Within a test of r2SCAN+U's magnetic order (no splitting calculated), monoclinic BiMnO(AsO₄) (C2/c) is found to have an average altermagnetic splitting ⟨ΔE⟩ from HSE06 of 0.000 eV. Fe(OH)2Cl (P-421m) was studied in a study of an altermagnet's splitting in HSE06 (with r2SCAN's k-mesh correction), where its average altermagnetic splitting ⟨ΔE⟩ from HSE06 equals 0.048 eV. CrVF5 (C2/c) was studied in a test of r2SCAN+U's magnetic order (no splitting calculated), where its average altermagnetic splitting ⟨ΔE⟩ from HSE06 equals 0.000 eV. trigonal vanadium dibromide (P3̄m1) was studied in a test of r2SCAN+U+rVV10's magnetic order (no splitting calculated), where its average altermagnetic splitting ⟨ΔE⟩ from HSE06 equals 0.000 eV. β-V₂O(PO₄) (I4₁/amd) was studied in a test of r2SCAN+U's magnetic order (no splitting calculated), where its average altermagnetic splitting ⟨ΔE⟩ from HSE06 equals 0.000 eV. Within a study of an altermagnet's splitting in HSE06 (with PBEsol's k-mesh correction), monoclinic Li₂Co₂GeS₅ (C2) is found to have an average altermagnetic splitting ⟨ΔE⟩ from HSE06 of 0.064 eV. Within a test of r2SCAN's magnetic order (no splitting calculated), monoclinic Ba₂NiCoO₅ (C2) is found to have an average altermagnetic splitting ⟨ΔE⟩ from HSE06 of 0.000 eV. Within a study of an altermagnet's splitting in HSE06 (with r2SCAN's k-mesh correction), tetragonal sodium ferrite (I4̄2d) (remark: from a coarse k-mesh) is found to have an average altermagnetic splitting ⟨ΔE⟩ from HSE06 of 0.026 eV. serrabrancaite (MnPO₄·H₂O) was studied in a test of r2SCAN+U+rVV10's magnetic order (no splitting calculated), where its average altermagnetic splitting ⟨ΔE⟩ from HSE06 equals 0.000 eV. Within a study of an altermagnet's splitting in HSE06 (with r2SCAN's k-mesh correction), AgCuMnTe2 (Cc) (remark: from a coarse k-mesh) is found to have an average altermagnetic splitting ⟨ΔE⟩ from HSE06 of 0.064 eV. Within a test of r2SCAN+U+rVV10's magnetic order (no splitting calculated), orthorhombic LiTiCl₃ (Fddd) is found to have an average altermagnetic splitting ⟨ΔE⟩ from HSE06 of 0.000 eV. hexagonal LiMnScSe₃ (P6₃22) was studied in a test of r2SCAN+rVV10's magnetic order (no splitting calculated), where its average altermagnetic splitting ⟨ΔE⟩ from HSE06 equals 0.000 eV. Within a study of an altermagnet's splitting in HSE06 (with r2SCAN+U+rVV10's k-mesh correction), monoclinic CsTlCr₂Cl₆ (Cc) (remark: from a coarse k-mesh) is found to have an average altermagnetic splitting ⟨ΔE⟩ from HSE06 of 0.078 eV. Within a study of an altermagnet's splitting in HSE06 (with r2SCAN's k-mesh correction), monoclinic CoFeO(AsO₄) (C2/c) (remark: from a coarse k-mesh) is found to have an average altermagnetic splitting ⟨ΔE⟩ from HSE06 of 0.068 eV. Li2FeF5 (C2/c) was studied in a test of r2SCAN+U's magnetic order (no splitting calculated), where its average altermagnetic splitting ⟨ΔE⟩ from HSE06 equals 0.000 eV. orthorhombic CsCuCrF₆ (Imma) was studied in a test of r2SCAN+U's magnetic order (no splitting calculated), where its average altermagnetic splitting ⟨ΔE⟩ from HSE06 equals 0.000 eV. trirutile-type lithium hexafluoromolybdate(IV) was studied in a test of r2SCAN+U's magnetic order (no splitting calculated), where its average altermagnetic splitting ⟨ΔE⟩ from HSE06 equals 0.000 eV. Within a study of an altermagnet's splitting in HSE06 (with r2SCAN+U+rVV10's k-mesh correction), W2Cl7 (P42/mmc) is found to have an average altermagnetic splitting ⟨ΔE⟩ from HSE06 of 0.043 eV. orthorhombic BaAgRuO₅ (Imma) was studied in a test of r2SCAN's magnetic order (no splitting calculated), where its average altermagnetic splitting ⟨ΔE⟩ from HSE06 equals 0.000 eV. Ca2LaRuO6 (P21) was studied in a study of an altermagnet's splitting in HSE06 (with r2SCAN's k-mesh correction) (remark: from a coarse k-mesh), where its average altermagnetic splitting ⟨ΔE⟩ from HSE06 equals 0.022 eV. tetragonal Mn₂TlAsTe (I4mm) was studied in a study of an altermagnet's splitting in HSE06 (with r2SCAN's k-mesh correction), where its average altermagnetic splitting ⟨ΔE⟩ from HSE06 equals 0.227 eV. Within a study of an altermagnet's splitting in HSE06 (with r2SCAN's k-mesh correction), tetragonal chromic arsenate (I4₁md) is found to have an average altermagnetic splitting ⟨ΔE⟩ from HSE06 of 0.100 eV. Within a study of an altermagnet's splitting in HSE06 (with r2SCAN's k-mesh correction), tetragonal SrCu₂ZnO₄ (I4mm) is found to have an average altermagnetic splitting ⟨ΔE⟩ from HSE06 of 0.250 eV. β-dicobalt chloride trihydroxide was studied in a test of r2SCAN's magnetic order (no splitting calculated), where its average altermagnetic splitting ⟨ΔE⟩ from HSE06 equals 0.000 eV. Within a study of an altermagnet's splitting in HSE06 (with r2SCAN+rVV10's k-mesh correction), tetragonal Na₄MoFe₂As₄ (P4̄2m) (remark: from a coarse k-mesh) is found to have an average altermagnetic splitting ⟨ΔE⟩ from HSE06 of 0.178 eV. monoclinic Mn₃V₂SbO₁₂ (Cc) was studied in a test of r2SCAN+U's magnetic order (no splitting calculated), where its average altermagnetic splitting ⟨ΔE⟩ from HSE06 equals 0.000 eV. Within a test of r2SCAN+rVV10's magnetic order (no splitting calculated), wurtzite manganese monotelluride (P6₃mc) is found to have an average altermagnetic splitting ⟨ΔE⟩ from HSE06 of 0.000 eV. Within a study of an altermagnet's splitting in HSE06 (with r2SCAN+U's k-mesh correction), monoclinic Mn₂VO₅ (C2/c) (remark: from a coarse k-mesh) is found to have an average altermagnetic splitting ⟨ΔE⟩ from HSE06 of 0.082 eV. Within a study of an altermagnet's splitting in HSE06 (with r2SCAN+U's k-mesh correction), tetragonal NiMn₄F₁₀ (P4₂/mnm) (remark: from a coarse k-mesh) is found to have an average altermagnetic splitting ⟨ΔE⟩ from HSE06 of 0.054 eV. Within a test of r2SCAN+U's magnetic order (no splitting calculated), Zn4CoO5 (P3m1) is found to have an average altermagnetic splitting ⟨ΔE⟩ from HSE06 of 0.000 eV. orthorhombic Mn₃Fe₂O₂F₈ (Pnnm) was studied in HSE06, where its average altermagnetic splitting ⟨ΔE⟩ from HSE06 equals 0.000 eV. Within a test of r2SCAN+U's magnetic order (no splitting calculated), LiPdCrF6 (P42nm) is found to have an average altermagnetic splitting ⟨ΔE⟩ from HSE06 of 0.000 eV.